Simulation summary

* zinc-blende CdTe (space group F-43m), vacancy of Te next to interstitial H, in its lowest form at each charge: HSE06 hybrid DFT (remark: the pair may not be bound; a charge isn't stable at this strain; not checked against measurements) change in charged-state formation energy at EF = VBM, q = +3, hydrostatic ΔV/V = -1.5% 234 meV, strain-induced change in formation energy of the defect in charge state +3 with the Fermi level at the valence band maximum, most favourable orientation, (001) biaxial strain of -2% 334 meV
* BN (space group F-43m), C on B's site next to C on N's site, in its lowest form at each charge: HSE06 hybrid DFT (remark: not checked against measurements) ΔE^f (q = 0, hydrostatic, ΔV/V0 = -1.5%) 7 meV, ΔE^f (q = 0, hydrostatic, ΔV/V0 = +1.5%) -7 meV, strain-induced change in formation energy of the defect in charge state 0, most favourable orientation, (001) biaxial strain of -2% 18 meV, strain-induced change in formation energy of the defect in charge state 0, most favourable orientation, (001) biaxial strain of +2% -11 meV, formation energy at -1% strain under [110] uniaxial stress relative to the unstrained crystal, charge state 0, energetically most favourable orientation 3 meV, formation energy at +1% strain under [110] uniaxial stress relative to the unstrained crystal, charge state 0, energetically most favourable orientation -4 meV
* corundum (aluminium oxide), C_i, most stable configuration of each charge state: HSE06 hybrid DFT (remark: a doubtful state; not checked against measurements) change in charged-state formation energy at EF = VBM, q = -2, hydrostatic ΔV/V = -1.5% 365 meV, change in charged-state formation energy at EF = VBM, q = -2, hydrostatic ΔV/V = +1.5% -366 meV, E_form(ε_biax = -2%) − E_form(ε_biax = 0), (001) plane, q = -2, EF = EV 833 meV, E_form(ε_biax = +2%) − E_form(ε_biax = 0), (001) plane, q = -2, EF = EV -1295 meV, change in defect formation energy at -1% strain under uniaxial stress along [100] for charge state -2, most favorable orientation, Fermi level at the VBM 126 meV, change in defect formation energy at +1% strain under uniaxial stress along [100] for charge state -2, most favorable orientation, Fermi level at the VBM -256 meV
* wurtzite ZnO (space group P63mc), Pt on Zn's site, in its lowest form at each charge: HSE06 hybrid DFT (remark: not checked against measurements) change in charged-state formation energy at EF = VBM, q = +1, hydrostatic ΔV/V = -1.5% 122 meV, change in charged-state formation energy at EF = VBM, q = +1, hydrostatic ΔV/V = +1.5% -123 meV, E_form(ε_biax = -2%) − E_form(ε_biax = 0), (001) plane, q = +1, EF = EV 370 meV, E_form(ε_biax = +2%) − E_form(ε_biax = 0), (001) plane, q = +1, EF = EV -369 meV, change in defect formation energy at -1% strain under uniaxial stress along [100] for charge state +1, most favorable orientation, Fermi level at the VBM 33 meV, change in defect formation energy at +1% strain under uniaxial stress along [100] for charge state +1, most favorable orientation, Fermi level at the VBM -102 meV
* A-lanthanum(III) oxide, (N_O–Zr_La) defect complex, most stable configuration of each charge state: HSE06 hybrid DFT (remark: the supercell may bias an open shell's anisotropy; not checked against measurements) change in charged-state formation energy at EF = VBM, q = +3, hydrostatic ΔV/V = -1.5% 50 meV, change in charged-state formation energy at EF = VBM, q = +3, hydrostatic ΔV/V = +1.5% -60 meV, E_form(ε_biax = -2%) − E_form(ε_biax = 0), (001) plane, q = +3, EF = EV 161 meV, E_form(ε_biax = +2%) − E_form(ε_biax = 0), (001) plane, q = +3, EF = EV 69 meV, change in defect formation energy at -1% strain under uniaxial stress along [100] for charge state +3, most favorable orientation, Fermi level at the VBM 92 meV, change in defect formation energy at +1% strain under uniaxial stress along [100] for charge state +3, most favorable orientation, Fermi level at the VBM 13 meV
* 4H-silicon carbide, (As_Si–Ti_Si) defect complex, most stable configuration of each charge state: HSE06 hybrid DFT (remark: the pair may not be bound; not checked against measurements) change in charged-state formation energy at EF = VBM, q = +1, hydrostatic ΔV/V = -1.5% 156 meV, change in charged-state formation energy at EF = VBM, q = +1, hydrostatic ΔV/V = +1.5% -151 meV, E_form(ε_biax = -2%) − E_form(ε_biax = 0), (001) plane, q = +1, EF = EV 506 meV, E_form(ε_biax = +2%) − E_form(ε_biax = 0), (001) plane, q = +1, EF = EV -354 meV, change in defect formation energy at -1% strain under uniaxial stress along [100] for charge state +1, most favorable orientation, Fermi level at the VBM 151 meV, change in defect formation energy at +1% strain under uniaxial stress along [100] for charge state +1, most favorable orientation, Fermi level at the VBM -54 meV
* ferroelectric orthorhombic hafnium dioxide, (Sc_Hf–v_O) defect complex, most stable configuration of each charge state: HSE06 hybrid DFT (remark: not checked against measurements) change in charged-state formation energy at EF = VBM, q = -1, hydrostatic ΔV/V = -1.5% -34 meV, change in charged-state formation energy at EF = VBM, q = -1, hydrostatic ΔV/V = +1.5% 30 meV, E_form(ε_biax = -2%) − E_form(ε_biax = 0), (001) plane, q = -1, EF = EV -86 meV, E_form(ε_biax = +2%) − E_form(ε_biax = 0), (001) plane, q = -1, EF = EV 14 meV, formation energy change ΔE_form at the VBM for defect charge -1 (uniaxial stress ∥ [100], -1% strain) -32 meV, formation energy change ΔE_form at the VBM for defect charge -1 (uniaxial stress ∥ [100], +1% strain) 26 meV
* diamond-cubic Ge (space group Fd-3m), Ga on Ge's site next to N on Ge's site, in its lowest form at each charge: HSE06 hybrid DFT change in charged-state formation energy at EF = VBM, q = -1, hydrostatic ΔV/V = -1.5% -158 meV, change in charged-state formation energy at EF = VBM, q = -1, hydrostatic ΔV/V = +1.5% 147 meV, strain-induced change in formation energy of the defect in charge state -1 with the Fermi level at the valence band maximum, most favourable orientation, (001) biaxial strain of -2% -408 meV, strain-induced change in formation energy of the defect in charge state -1 with the Fermi level at the valence band maximum, most favourable orientation, (001) biaxial strain of +2% 49 meV, change in defect formation energy at -1% strain under uniaxial stress along [110] for charge state -1, most favorable orientation, Fermi level at the VBM -148 meV, change in defect formation energy at +1% strain under uniaxial stress along [110] for charge state -1, most favorable orientation, Fermi level at the VBM 4 meV
* wurtzite AlN (space group P63mc), Sc on Al's site next to Ti on Al's site, in its lowest form at each charge: HSE06 hybrid DFT (remark: not checked against measurements) change in charged-state formation energy at EF = VBM, q = -1, hydrostatic ΔV/V = -1.5% 266 meV, change in charged-state formation energy at EF = VBM, q = -1, hydrostatic ΔV/V = +1.5% -263 meV, E_form(ε_biax = -2%) − E_form(ε_biax = 0), (001) plane, q = -1, EF = EV 970 meV, E_form(ε_biax = +2%) − E_form(ε_biax = 0), (001) plane, q = -1, EF = EV -1005 meV, change in defect formation energy at -1% strain under uniaxial stress along [100] for charge state -1, most favorable orientation, Fermi level at the VBM 173 meV, change in defect formation energy at +1% strain under uniaxial stress along [100] for charge state -1, most favorable orientation, Fermi level at the VBM -185 meV
* alpha-quartz SiO2 (space group P3221), Au on Si's site, in its lowest form at each charge: HSE06 hybrid DFT (remark: the supercell may bias an open shell's anisotropy; not checked against measurements) change in charged-state formation energy at EF = VBM, q = +1, hydrostatic ΔV/V = -1.5% 56 meV, change in charged-state formation energy at EF = VBM, q = +1, hydrostatic ΔV/V = +1.5% -42 meV, E_form(ε_biax = -2%) − E_form(ε_biax = 0), (001) plane, q = +1, EF = EV 55 meV, E_form(ε_biax = +2%) − E_form(ε_biax = 0), (001) plane, q = +1, EF = EV 1 meV, change in defect formation energy at -1% strain under uniaxial stress along [100] for charge state +1, most favorable orientation, Fermi level at the VBM -28 meV, change in defect formation energy at +1% strain under uniaxial stress along [100] for charge state +1, most favorable orientation, Fermi level at the VBM -23 meV
* zinc(II) selenide, Pb_Zn, most stable configuration of each charge state: HSE06 hybrid DFT (remark: not checked against measurements) change in charged-state formation energy at EF = VBM, q = +2, hydrostatic ΔV/V = -1.5% 146 meV, change in charged-state formation energy at EF = VBM, q = +2, hydrostatic ΔV/V = +1.5% -142 meV, E_form(ε_biax = -2%) − E_form(ε_biax = 0), (001) plane, q = +2, EF = EV 279 meV, E_form(ε_biax = +2%) − E_form(ε_biax = 0), (001) plane, q = +2, EF = EV 29 meV, formation energy change ΔE_form at the VBM for defect charge +2 (uniaxial stress ∥ [110], -1% strain) 130 meV, formation energy change ΔE_form at the VBM for defect charge +2 (uniaxial stress ∥ [110], +1% strain) 10 meV
* sinoite (disilicon dinitride oxide), (B_Si–C_N) defect complex, most stable configuration of each charge state: HSE06 hybrid DFT (remark: the pair may not be bound; not checked against measurements) change in charged-state formation energy at EF = VBM, q = -2, hydrostatic ΔV/V = -1.5% 30 meV, change in charged-state formation energy at EF = VBM, q = -2, hydrostatic ΔV/V = +1.5% -13 meV, E_form(ε_biax = -2%) − E_form(ε_biax = 0), (001) plane, q = -2, EF = EV 115 meV, E_form(ε_biax = +2%) − E_form(ε_biax = 0), (001) plane, q = -2, EF = EV 12 meV, formation energy change ΔE_form at the VBM for defect charge -2 (uniaxial stress ∥ [100], -1% strain) 18 meV, formation energy change ΔE_form at the VBM for defect charge -2 (uniaxial stress ∥ [100], +1% strain) -22 meV
* wurtzite GaN (space group P63mc), Mg on Ga's site next to interstitial Be, in its lowest form at each charge: HSE06 hybrid DFT (remark: not checked against measurements) change in charged-state formation energy at EF = VBM, q = +1, hydrostatic ΔV/V = -1.5% 139 meV, change in charged-state formation energy at EF = VBM, q = +1, hydrostatic ΔV/V = +1.5% -137 meV, E_form(ε_biax = -2%) − E_form(ε_biax = 0), (001) plane, q = +1, EF = EV 209 meV, E_form(ε_biax = +2%) − E_form(ε_biax = 0), (001) plane, q = +1, EF = EV -87 meV, change in defect formation energy at -1% strain under uniaxial stress along [100] for charge state +1, most favorable orientation, Fermi level at the VBM 56 meV, change in defect formation energy at +1% strain under uniaxial stress along [100] for charge state +1, most favorable orientation, Fermi level at the VBM -10 meV
* cubic diamond (carbon), (Al_C–Ge_C) defect complex, most stable configuration of each charge state: HSE06 hybrid DFT change in charged-state formation energy at EF = VBM, q = +1, hydrostatic ΔV/V = -1.5% 768 meV, change in charged-state formation energy at EF = VBM, q = +1, hydrostatic ΔV/V = +1.5% -753 meV, strain-induced change in formation energy of the defect in charge state +1 with the Fermi level at the valence band maximum, most favourable orientation, (001) biaxial strain of -2% 1930 meV, strain-induced change in formation energy of the defect in charge state +1 with the Fermi level at the valence band maximum, most favourable orientation, (001) biaxial strain of +2% -1534 meV, change in defect formation energy at -1% strain under uniaxial stress along [110] for charge state +1, most favorable orientation, Fermi level at the VBM 328 meV, change in defect formation energy at +1% strain under uniaxial stress along [110] for charge state +1, most favorable orientation, Fermi level at the VBM -531 meV
* cubic scandium(III) oxide, (Zr_Sc–Zr_Sc) defect complex, most stable configuration of each charge state: HSE06 hybrid DFT (remark: the pair may not be bound; not checked against measurements) change in charged-state formation energy at EF = VBM, q = +2, hydrostatic ΔV/V = -1.5% 74 meV, change in charged-state formation energy at EF = VBM, q = +2, hydrostatic ΔV/V = +1.5% -69 meV, strain-induced change in formation energy of the defect in charge state +2 with the Fermi level at the valence band maximum, most favourable orientation, (001) biaxial strain of -2% 242 meV, strain-induced change in formation energy of the defect in charge state +2 with the Fermi level at the valence band maximum, most favourable orientation, (001) biaxial strain of +2% 75 meV, change in defect formation energy at -1% strain under uniaxial stress along [110] for charge state +2, most favorable orientation, Fermi level at the VBM 48 meV, change in defect formation energy at +1% strain under uniaxial stress along [110] for charge state +2, most favorable orientation, Fermi level at the VBM 14 meV
* silicon, (Sb_Si–C_i) defect complex, most stable configuration of each charge state: HSE06 hybrid DFT change in charged-state formation energy at EF = VBM, q = -1, hydrostatic ΔV/V = -1.5% 150 meV, change in charged-state formation energy at EF = VBM, q = -1, hydrostatic ΔV/V = +1.5% -148 meV, strain-induced change in formation energy of the defect in charge state -1 with the Fermi level at the valence band maximum, most favourable orientation, (001) biaxial strain of -2% -260 meV, change in defect formation energy at -1% strain under uniaxial stress along [110] for charge state -1, most favorable orientation, Fermi level at the VBM -144 meV, change in defect formation energy at +1% strain under uniaxial stress along [110] for charge state -1, most favorable orientation, Fermi level at the VBM -153 meV